Computed values

With DFT (LDA), we obtain for the (001) surface of α-Sn (space group Fd-3m) (14.9 Å film, hydrogen-capped) a calculated band gap of 0.0 eV. As measured, bulk Sn (α (gray tin), Fd-3m) has a band gap of 0.0 eV (zero-gap).
Calculations on a Zr dopant on a Nb site (site 3 of 3) in NbSiC$_{2}$ (space group P3m1) (on 1 of 9 sublattice sites) with DFT-PBEsol yield a lattice constant a of 3.214 Å, a lattice constant c of 16.42 Å, a mean distance from the doped site to its 4 nearest neighbours of 2.163 Å and a change in volume per atom of 0.920 %.
Calculations on a (100) thin film of SrCdGeTe$_{4}$ (thickness t ≈ 13 Å (ordered-cell indices)) with DFT-PBEsol yield an electron affinity of 4.9 eV.
Calculations on the (11$\bar{2}$0) surface of ordered Cd$_{0.5}$Zn$_{0.5}$Se$_{0.5}$Te$_{0.5}$ (space group R3m) (4.4 Å slab) with PBE+D3 yield an electron affinity of 3.3 eV.